DFT results

compound, system, functional, remark, result
otherwise clean Si0.75Ge0.25(001)-(2×1), "reaction Cl* + H* → HCl(g) (recombinative desorption) at the two atoms of one dimer (Si-Cl and Si-H), surface supercell of 2.41 nm²", RPBE//r2SCAN+rVV10, not checked against measurements; one random arrangement of the alloy; the surface rearranged as it relaxed, "reaction energy (to the separated products) 2.27 eV; reaction energy (to the adsorbed products, before desorption) 2.24 eV; desorption energy of the gaseous product 0.04 eV"
the reaction BH2OC(CH3)(CHC(CH3)(O))* → acac* + BH2* on Mo(110), acac: acetylacetonate, optB88-vdW//rev-vdW-DF2, not checked against measurements, reaction energy (each species adsorbed separately) -0.48 eV
formation of H* and Si* from SiH* on a CoSi(100) slab whose termination exposes both Co and Si atoms, -, optB88-vdW//rev-vdW-DF2, not checked against measurements, reaction energy (each species adsorbed separately) -0.04 eV
F-terminated amorphous SiO2 (4.1 F nm⁻²), "reaction F* + SiMe3(NMe2) → NMe2* + SiMe3F (SiMe3(NMe2) = (dimethylamino)trimethylsilane), supercell area of 1.45 nm²", ωB97M-V//r2SCAN+rVV10, not checked against measurements; one patch of a glass that a learned potential made; the slab has a lower form, reaction energy (from the separated reactants to the adsorbed products) -1.08 eV; reaction energy (from the separated reactants to the separated products) -0.59 eV; desorption energy of the gaseous product 0.49 eV
CH2CH* decomposition to CH2* + CH* on an Al-terminated γ-TiAl(110) slab, -, RPBE//rev-vdW-DF2, not checked against measurements, reaction energy (each species adsorbed separately) -0.51 eV
the reaction CH* → C* + H* on Rh(111) precovered with 6.0 I per nm², 1.01 nm² cell, RPBE//rev-vdW-DF2, not checked against measurements, reaction energy (each species adsorbed separately) 0.77 eV
bare Co(0001), "reaction [C5H7O2]* + MoO2Cl2 → Cl* + [C5H7O2]MoO2Cl* at a full inhibitor layer of acetylacetone (enol) (bound by Hacac → C5H7O2* + ½ H2; 2.7 per nm²), 1.47 nm² cell", rev-vdW-DF2//r2SCAN+rVV10, not checked against measurements, reaction energy (from the separated reactants to the adsorbed products) -0.28 eV
reaction N2* → 2 N* on Si-terminated CoSi2(111) precovered with 16.1 Si per nm², A = 1.12 nm², r2SCAN+rVV10//rev-vdW-DF2, "not checked against measurements; the surface itself rearranges; the products may have a lower form, or attract", reaction energy (each species adsorbed separately) 0.46 eV
amorphous Ta2O5 with 4.7 OH per 100 Å² of surface, "reaction O-H* + Ru(EtCp)2 → O-Ru(EtCp)* + EtCpH (Ru(EtCp)2 = bis(ethylcyclopentadienyl)ruthenium) at a full inhibitor layer of butanethiol (bound by BuSH + OH* → C4H9S* + H2O; 3.1 per nm²), supercell area of 1.27 nm²", optB88-vdW//r2SCAN+rVV10, not checked against measurements; one patch of a glass that a learned potential made; the slab has a lower form, reaction energy (from the separated reactants to the adsorbed products) 0.29 eV
amorphous HfO2 with 6.7 OH per nm², "reaction [C2H3O2]* + HfCl4 → Cl* + [C2H3O2]HfCl3* at a full inhibitor layer of acetic acid (bound by AcOH + OH* → C2H3O2* + H2O; 6.7 per nm²), less one molecule per cell,, 1.19 nm² cell", HSE06-D3(BJ)//r2SCAN+rVV10, not checked against measurements; in the adsorbed product the ligand only bridges to the surface; one patch of a glass that a learned potential made, reaction energy (from the separated reactants to the adsorbed products) -1.51 eV
amorphous MgSiO3 network, "reaction Mg-O + HF → Mg-F + H-O of one molecule with one Mg-O bond, one representative bond of length 2.03 Å between the attacked Mg (bound to 5 O) and the departing O (bound to 1 Si and 2 Mg, at 121° and 124° to the bond)", rev-vdW-DF2 on r2SCAN+rVV10 geometries, the same calculation in r2SCAN+rVV10 missed its lab check on reaction energies; a learned potential made the glass; other bonds change too; the search is unsure in glasses with a metal; the molecule falls apart with no barrier; the attacked bond doesn't fully break, "reaction energy (from the free gas and the empty glass, negative if favourable) -0.26 eV"
surface reaction SiH2F2_ads → SiHF2_ads + H_ads on NiSi(010) terminated by both Ni and Si atoms (axis convention b < a < c), -, RPBE//rev-vdW-DF2, not checked against measurements, reaction energy (each species adsorbed separately) -0.46 eV
CH2C(O)CHCC(CC)CC(ads) → CH2C(O)CHCC(C)CC(ads) + C(ads) on Ru(10-11), -, rev-vdW-DF2, not checked against measurements, reaction energy (each species adsorbed separately) -0.70 eV
"Cl-Si(100) surface (2×1, 1 Cl on each dimer atom)", "etch step (*Si)2(*SiCl)Si• + HF(g) → (*Si)2(*SiCl)SiF + H(g) (the dangling bond taking F from HF), in-plane cell area of 1.18 nm²", HSE06-D3(BJ)//r2SCAN+rVV10, not checked against measurements, reaction energy (from the separated reactants to the separated products) 0.31 eV
the reaction CHCCHCHCHC* → CCHCHCHC* + CH* on Cu(111), -, optB88-vdW//rev-vdW-DF2, not checked against measurements, reaction energy (each species adsorbed separately) 1.25 eV
surface dissociation step Ti(NH3)F4* + * → Ti(NH3)F3* + F* on N/Ti-terminated TiN(100), -, optB88-vdW//rev-vdW-DF2, this method puts whole depositions too far uphill, reaction energy (each species adsorbed separately) 1.08 eV